First-principles data

Crystal; System; Theory; Remark; Transition level above valence band of amorphous In2O3 (+3/+1) [eV]
an O vacancy with added Cl near the interface of amorphous HfO2 on amorphous In2O3; 1.0 Å into the amorphous HfO2 from interface 1; DFT (r2SCAN); "one site in one model; includes a wider rearrangement of the stack; the same calculation in HSE06 missed its lab check"; 0.10